First-principles data

| Crystal | System | Functional | Remark | Result |
|---|---|---|---|---|
| the reaction Al(hfac)(CH3)* → Al(hfac)* + CH3* on Rh(211) | hfac: hexafluoroacetylacetonate | harmonic transition-state theory on RPBE//rev-vdW-DF2 | - | log10(k1/s⁻¹), forward step, T = 200 °C 12.6; log10(k1/s⁻¹), forward step, T = 300 °C 12.6; log10(k1/s⁻¹), forward step, T = 400 °C 12.7; lg(k_rev/s⁻¹) at 300 °C, site-normalised, unit coverages 7.6 |
| elementary step cyclo-C5* → CCCCC* on the Mo(110) surface | ring-C5: a ring of bare carbon atoms | harmonic transition-state theory on optB88-vdW//rev-vdW-DF2 | the same calculation in rev-vdW-DF2 missed its lab check on barriers | log10(k1/s⁻¹), forward step, T = 200 °C 9.5; log10(k1/s⁻¹), forward step, T = 300 °C 10.2; log10(k1/s⁻¹), forward step, T = 400 °C 10.6; log₁₀ of the backward rate constant kb (s⁻¹) at 300 °C -1.5 |
| the reaction BH2OC(CH3)(CHC(CH3)(O))* → acac* + BH2* on Ru(10-15) | acac: acetylacetonate | harmonic transition-state theory on r2SCAN+rVV10//rev-vdW-DF2 | the same calculation in rev-vdW-DF2 missed its lab check on barriers | log10(k1/s⁻¹), forward step, T = 200 °C 7.1; log10(k1/s⁻¹), forward step, T = 300 °C 8.3; log10(k1/s⁻¹), forward step, T = 400 °C 9.2; lg(k_rev/s⁻¹) at 300 °C, site-normalised, unit coverages 3.9; log10 of the reactive sticking probability at 300 °C 0.0 |
| reaction SiCl2N(C(CH3)(NCH3))(CH3)* → Me-amd* + SiCl2* on Sc/Si-terminated ScSi(010) (axes c < a < b) | Me-amd: N,N'-dimethylacetamidinate | harmonic transition-state theory on r2SCAN+rVV10//rev-vdW-DF2 | the same calculation in rev-vdW-DF2 missed its lab check on barriers; the program warned about an electronic state; further bonds break past the saddle | log10(k1/s⁻¹), forward step, T = 200 °C 10.2; log10(k1/s⁻¹), forward step, T = 300 °C 10.6; log10(k1/s⁻¹), forward step, T = 400 °C 11.0; lg(k_rev/s⁻¹) at 300 °C, site-normalised, unit coverages 1.2 |